crystal  symmetry  system  functional  result
ordered Sr0.5Ca0.5Y2O4  Amm2  (001) in-plane biaxial strain of -1.2%  DD-r2SCANH  computed band gap 5.66 eV
MoNi5  P-62m  pressure: 15 GPa  r²SCAN  V/N 10.6 A^3/atom
ordered VNbS2.5Se1.5  Pm  magnetic moments reversed on every other (001) plane  HSE06+D3(BJ)  largest atomic spin magnetic moment 1.672 Bohr magnetons
MnPd2PtNi4  P4/mmm  -  r²SCAN  elastic stiffness constant C13 157.3 GPa; elastic stiffness constant C33 243.8 GPa; elastic stiffness constant C44 100.8 GPa; largest atomic spin magnetic moment 3.963 Bohr magnetons; Poisson's ratio (Hill) 0.320; speed of sound (longitudinal, polycrystalline) 5.089 km/s
Ti2Tl3  Fdd2  -  PET-OMat-S (machine-learned potential)  lowest Γ-point phonon frequency excluding acoustic modes (imaginary reported as negative) 38.87 cm^-1
PdCo2PtGe2  Amm2  pressure: 3 GPa  r²SCAN  electronic DOS in a window of about ±0.4 eV centered on the Fermi energy 0.432 states/eV per atom; largest atomic spin magnetic moment 1.712 Bohr magnetons
NpAsTe  P4/nmm  +3% uniaxial strain along [001], other dimensions held  r2SCAN+SOC  electronic DOS in a window of about ±0.2 eV centered on the Fermi energy 0.937 states/eV per atom; largest atomic spin magnetic moment 3.484 Bohr magnetons; magnitude of the largest atomic orbital magnetic moment 2.113 Bohr magnetons
Ba2PtPdPb4  Amm2  -  r²SCAN  E_form -0.66 eV/atom
CH3BCl5NSi  P21/m  -  PBEsol+D3(BJ)  computed band gap 4.78 eV
Ta2Nb2CrN5  P-6m2  -  PET-OMat-S (machine-learned potential)  V/N 10.6 A^3/atom
FeCd2SeTe2  C2/m  -  HSE06  largest atomic spin magnetic moment 3.333 Bohr magnetons
ordered NbReSe2.5Te1.5  P3m1  in the Pt2Re2Se5Te3 lattice  GAM  electronic DOS in a window of about ±0.4 eV centered on the Fermi energy 0.700 states/eV per atom; spin polarisation near the Fermi level 4.09 %
In3Ga4BAs8  P3m1  -  PET-OMAD-S (machine-learned potential)  V/N 23.6 A^3/atom
Hf2Ti2SnS10  C2/m  pressure: 2 GPa  SCAN+rVV10  computed band gap 0.44 eV
Cs3RbOI2  Immm  +1% biaxial strain in the (001) plane  PET-OMat-S (machine-learned potential)  strain energy per atom 0.602 meV per atom; mean biaxial stress (tension positive) 0.199 GPa
ordered LaCoSi0.5Ge0.5P  P21/m  magnetic moments reversed on every other (010) plane  PBEsol  density ρ 6.244 g/cc; average nearest-neighbor distance ⟨dNN⟩ 2.441 Å
MnCo2In3  P4/mmm  -  MS-B86bl  net magnetic moment μ 0.78 μ_B/atom
W3S2  I4/mmm  -  optB88-vdW  electronic DOS in a window of about ±0.2 eV centered on the Fermi energy 0.820 states/eV per atom
Hf3NbAl12  Im-3m  -  PBEsol  electronic DOS in a window of about ±0.4 eV centered on the Fermi energy 0.499 states/eV per atom
HfTiNbGe  P4mm  -  PBEsol  compression modulus 142 GPa
Hf2FePb  Cmcm  -  MACE-MPA-0 (machine-learned potential)  compression modulus 95 GPa
Cs2MnF2I4  I4/mmm  -  GAM  electronic DOS in a window of about ±0.2 eV centered on the Fermi energy 0.237 states/eV per atom; spin polarisation near the Fermi level 32.64 %; largest atomic spin magnetic moment 3.448 Bohr magnetons
SrTiV2O8  P-3m1  +1.2% biaxial strain in the (11-20) plane  PBEsol  V/N 14.7 A^3/atom
CoPdCu  Imm2  -  PBEsol  V/N 12.3 A^3/atom